LDA gives Sc3VO4Cl4 (Fmm2, #42) (remark: doubtful: it includes the strain energy of another functional's geometry) an enthalpy of mixing ΔH_mix from the Pmmn end members ScOCl and VOCl of 25.64 meV/atom.